Calculated properties

1. FePd6Au in P4/mmm, Zn substituting for Au, sublattice concentration 1/4: PBE D(E) averaged from about 0.4 eV below to about 0.4 eV above E_F 0.942 states/eV per atom, spin polarisation near the Fermi level -27.71 %, total spin magnetic moment of the cell 18.6 μ_B, largest local magnetic moment (spin contribution) 3.284 μ_B
2. Pt2S3Te in P3m1, neutral S on the Te site, supercell size: 24 atoms: PBE+D3(BJ) D(E) averaged from about 0.4 eV below to about 0.4 eV above E_F 0.220 states/eV per atom
3. GeIn2Te4, neutral Te vacancy (6-fold site) in a sheet, 28-atom cell: r2SCAN D(E) averaged from about 0.4 eV below to about 0.4 eV above E_F 0.240 states/eV per atom
4. Si4Ge3C in P-43m, B substituting for Si, sublattice concentration 1/16: GFN1-xTB (tight binding) D(E) averaged from about 0.4 eV below to about 0.4 eV above E_F 0.246 states/eV per atom
5. HfSeTe in P-6m2, Ta substituting for Hf (next to 6 Te), 25% Ta doping: PBEsol D(E) averaged from about 0.4 eV below to about 0.4 eV above E_F 0.540 states/eV per atom
6. TiAs in P6_3/mmc, Pb substituting for As (site 2 of 2), sublattice concentration 1/16: r²SCAN+rVV10 D(E) averaged from about 0.4 eV below to about 0.4 eV above E_F 0.533 states/eV per atom
7. TiSn3S4Te2Se2 in C2/m: r2SCAN D(E) averaged from about 0.4 eV below to about 0.4 eV above E_F 0.241 states/eV per atom, E_mix (ref. TiSn3S4Te4 and TiSn3S4Se4, both C2/m) -1.371 meV per atom
8. Ge in I4_1/amd, biaxially strained by +1% in the (001) plane: GFN1-xTB (tight binding) D(E) averaged from about 0.4 eV below to about 0.4 eV above E_F 0.059 states/eV per atom
9. CdI2-type FeBr2 in P-3m1, Sb substituting for Fe, 11.1% Sb doping: rev-vdW-DF2 D(E) averaged from about 0.4 eV below to about 0.4 eV above E_F 0.575 states/eV per atom, spin polarisation near the Fermi level -99.37 %, total spin magnetic moment of the cell 31 μ_B, largest local magnetic moment (spin contribution) 3.383 μ_B
10. α-MoSi2, Ta substituting for Mo, 20% Ta doping: PBE D(E) averaged from about 0.4 eV below to about 0.4 eV above E_F 0.231 states/eV per atom
11. VAlBi in P3112: TPSS D(E) averaged from about 0.4 eV below to about 0.4 eV above E_F 0.545 states/eV per atom, spin polarisation near the Fermi level 7.35 %, largest local magnetic moment (spin contribution) 0.944 μ_B
12. AlB2-type MnB2, neutral H interstitial, supercell size: 24 atoms: PBEsol D(E) averaged from about 0.4 eV below to about 0.4 eV above E_F 0.349 states/eV per atom, spin polarisation near the Fermi level 5.74 %, total spin magnetic moment of the cell 0.154 μ_B, largest local magnetic moment (spin contribution) 2.157 μ_B